We ran transition-state theory on CCSD(T)//PBE0-D3(BJ) on the gas-phase reaction SnMe3(NHtBu) → SnMe3(NH2) + Me2C=CH2 (remark: not checked against measurements) and found that its common logarithm of the unimolecular rate coefficient in the high-pressure limit (s⁻¹), 200 °C is -16.6, its common logarithm of the unimolecular rate coefficient in the high-pressure limit (s⁻¹), 300 °C is -11.3 and its common logarithm of the unimolecular rate coefficient in the high-pressure limit (s⁻¹), 400 °C is -7.7.

We ran scalar-relativistic CCSD(T) on a neutral Br atom interacting with a neutral W atom in vacuum (lowest electronic state found, relative to the separate atoms) (remark: not checked against measurements; lacks spin-orbit coupling, which matters here) and found that its E_int at R = 1.8 Å is 2.800 eV, its E_int at R = 2 Å is -1.411 eV and its E_int at R = 2.2 Å is -3.168 eV.

We ran transition-state theory on r²SCAN+rVV10 on the reaction [CH3O3S]* + HfCp(NMe2)3 → NMe2* + [CH3O3S]Hf(C5H5)(NMe2)2 (HfCp(NMe2)3 = (cyclopentadienyl)tris(dimethylamido)hafnium) at a full inhibitor layer of methanesulfonic acid (bound by MeSO3H → CH3SO3* + ½ H2; 5.4 per nm²) on clean Cu(111) surface (1.48 nm² cell, gas at 10 Pa) (remark: not checked against measurements; a surface atom is drawn up, over an unknown barrier; an inhibitor lifts off the surface, over an unknown barrier; from a constrained structure, not a true saddle; the reference layer relaxed to a lower form; with estimated vibrations) and found that its log10 of the first-order pre-exponential factor for reaction of the adsorbed species in s⁻¹ at 250 °C is 12.7 and its lg(k/s⁻¹) for the reaction starting from the adsorbed state, 250 °C is -5.8.

We ran harmonic transition-state theory on RPBE//rev-vdW-DF2 on SiCl2* dissociation to SiCl* + Cl* on Si/Rh(111) with 15.9 Si atoms/nm² (1.01 nm² cell) and found that its log10(kf/s⁻¹) at 200 °C is 7.5, its log10(kf/s⁻¹) at 300 °C is 8.3, its log10(kf/s⁻¹) at 400 °C is 8.9, its log₁₀(k_−1/s⁻¹), reverse step, per site with θ = 1 for each reacting adsorbate, T = 300 °C is 10.6 and its log10 γ at 300 °C, γ = reaction probability per gas-surface collision is -0.1.

When an ordered monolayer of the thiol C11H24OS (R-SH → RS* + ½ H2, R = 11-hydroxyundecyl) on bare Co(0001) surface is calculated with r²SCAN+rVV10 on rev-vdW-DF2 geometries (remark: not checked against measurements; a small difference, which magnifies errors), the ΔE_rxn per additional molecule for a coverage change from 3.81 to 4.76 nm⁻² (exothermic if negative) is -2.8 eV and the ΔE_rxn per additional molecule for a coverage change from 4.76 to 5.44 nm⁻² (exothermic if negative) is -3.2 eV.

We ran transition-state theory on rev-vdW-DF2//r²SCAN+rVV10 (no better than guessing on published processes) on the initial uptake of (cyclopentadienyl)tris(dimethylamido)hafnium after the inhibitor (dimethylamino)trimethylsilane (100 Pa; a full layer wherever it stays) on bare Cu(111) versus amorphous SiO2 with 4.1 OH per nm² (precursor at 10 Pa) (remark: this method missed its lab check on sticking probabilities; first steps on ideal surfaces, not a film's selectivity; one patch of a glass that a learned potential made; the slab has a lower form; this approach missed its lab check on selectivity; uptake on Cu(111) may be too high; uptake on SiO2 is rough) and found that its log10 of the uptake selectivity for Cu(111) over SiO2 (ratio of rates) at 150 °C is 32.4 and its log10 of the uptake selectivity for Cu(111) over SiO2 (ratio of rates) at 250 °C is 26.7.

When Ni(iPr-amd) adsorbed on Ni-terminated δ-Ni2Si(100) (axes b < a < c) (iPr-amd: N,N'-diisopropylacetamidinate) is calculated with optB88-vdW//rev-vdW-DF2 (remark: the same calculation in rev-vdW-DF2 missed its lab check), the ΔEf [Ni(s), CH4(g), NH3(g), H2(g) reference] is 4.82 eV.

When the reaction SiH4(g) + H* → SiH3* + H2(g) (exchange with a surface group; the molecule's Si atom gives one of its own H atoms to the leaving group, and takes the surface's) at a surface Si atom that is rebonded to a step on H-covered Si(001)-2×1 with rebonded SB steps (4.73 nm² cell) is calculated with transition-state theory on ωB97M-V//r²SCAN+rVV10 with a CCSD(T) cluster correction (remark: not checked against measurements), the log10(rate/s⁻¹) per free site from the gas at 1 Torr, 400 °C is -11.8, the log10(rate/s⁻¹) per free site from the gas at 1 Torr, 600 °C is -7.8, the log10(rate/s⁻¹) per free site from the gas at 1 Torr, 800 °C is -5.3, the log10(rate/s⁻¹) per free site from the gas at 1 Torr, 1000 °C is -3.6 and the log10 k_ads→TS (k in s⁻¹) at 400 °C is -4.8.